## Ni<sub>5</sub>Si<sub>2</sub> (#66), (110) facet, 10.0-Å-thick slab
BLYP results
workfunction: 4.45 eV

## LaBaNO (#26)
HLE16 results
orientationally averaged electronic relative permittivity ε<sub>r</sub>,∞: 4.503
long-wavelength index of refraction (isotropic average): 2.122

## ScAsSe (#62)
DFT-r2SCAN results
E<sub>form</sub>: -1.38 eV/atom

## Cs2GeSb2 (C2/c)
DFT-HSE06 results
computed largest spacing between adjacent energy levels near the Fermi level: 1.047 eV
computed energy gap between occupied and unoccupied states: 1.047 eV

## Cr<sub>2</sub>La<sub>2</sub>C<sub>3</sub> (#12), Cu<sub>Cr</sub>, 1 out of 8
DFT-r2SCAN results
density of states within about 0.4 eV of the Fermi energy: 0.627 states/eV per atom

## Ni<sub>2</sub>PdPt (#99), Fe<sub>Ni</sub> (next to 8 Ni and 4 Pt), 1 out of 16
DFT-r2SCAN results
density of states within about 0.4 eV of the Fermi energy: 0.976 states/eV per atom
spin polarisation of the electronic states near the Fermi level: -55.17 %
total spin magnetic moment of the cell: 19.57 Bohr magnetons
highest spin magnetic moment among all atomic sites: 3.307 Bohr magnetons

## PbCuAsF (P4/nmm)
PBEsol+U results
computed VBM–CBM gap: 0.00 eV

## W<sub>4</sub>Nb<sub>3</sub> (#146), Va<sub>W</sub><sup>0</sup> (site 2 of 2), in the niobium-rich limit, using a cell of 35 atoms
DFT-HSE06 results
remark: doubtful: it includes the strain energy of another functional's geometry
E<sub>f</sub>: 4.47 eV

## VW<sub>2</sub>Ta<sub>2</sub>C<sub>5</sub> (#139)
r²SCAN+D3(BJ)-ATM results
density of states within about 0.4 eV of the Fermi energy: 0.461 states/eV per atom

## AlAgY (#189), (10-10) facet, 6.2-Å-thick slab
r²SCAN+SOC results
remark: doubtful
density of states within about 0.2 eV of the Fermi energy: 0.777 states/eV per atom

## Mn2GeSe4 (I-42m)
SevenNet-0 (machine-learned potential) results
remark: not the ground state; without LO-TO splitting
highest optical phonon frequency at Γ: 239 cm^-1

## H4MnPO5F (P-1), neutral H vacancy (site 3 of 4), 24-atom cell
vdW-DF results
total spin magnetic moment of the cell: 9 Bohr magnetons
highest spin magnetic moment among all atomic sites: 4.544 Bohr magnetons

## CdPb<sub>4</sub>S<sub>5</sub> (#87), (001) facet, 8.8-Å-thick slab
HISS results
electron affinity (EA): 3.14 eV

## Ni<sub>2</sub>Co<sub>5</sub>Ru<sub>2</sub>Fe (#8)
DFT-r2SCAN results
magnetization M: 1.35 μB/atom

## Ga<sub>6</sub>Zr<sub>10</sub>N (#162), Va<sub>Zr</sub><sup>0</sup> (site 3 of 3), periodic cell with 34 atoms
DFT-r2SCAN results
density of states within about 0.4 eV of the Fermi energy: 0.754 states/eV per atom

## Al<sub>3</sub>Ga<sub>4</sub>Ba (#123), Hg<sub>Al</sub> (8-fold site), 1 out of 12
DFT-r2SCAN results
a: 4.721 angstrom
cell length c: 7.812 angstrom
mean distance between the dopant and its 8 nearest neighbours: 2.766 angstrom
ΔV<sub>atom</sub>/V<sub>atom</sub>: 0.915 %

## BaPt4Si4 (I4/m)
OFR2 results
density of states within about 0.4 eV of the Fermi energy: 0.280 states/eV per atom

## GaZn<sub>2</sub>AgS<sub>4</sub> (#121), (100) facet, 11.0-Å-thick slab
DFT-r2SCAN results
surface energy per unit area: 0.78 J m-2

## Pt<sub>3</sub>CoFe<sub>4</sub> (#139)
DFT-PBEsol results
bulk modulus B<sub>0</sub>: 223 GPa

## AlAg (#59), (001) facet, 14.2-Å-thick slab
DFT-r2SCAN results
surface energy per unit area: 1.46 J m-2

## PbYb (#123), (101) facet, 5.5-Å-thick slab
DFT-r2SCAN results
remark: doubtful
density of states within about 0.2 eV of the Fermi energy: 2.177 states/eV per atom

## HfTe (#129)
r²SCAN+rVV10 results
a: 3.703 angstrom
cell length c: 7.220 angstrom
crystallographic density D<sub>x</sub>: 10.27 g/cc
average distance from each atom to its closest neighbor: 2.931 angstrom
mean Hf–neighbor distance (9 nearest neighbors): 3.033 angstrom

## RhMg<sub>2</sub> (#189), (10-10) facet, 19.4-Å-thick slab
DFT-PBEsol results
computed VBM–CBM gap: 0.00 eV

## rhombohedral SnCdO<sub>3</sub>, Ru<sub>Cd</sub>, 1 out of 8
DFT-r2SCAN results
substitution energy E<sub>sub</sub>: 2.98 eV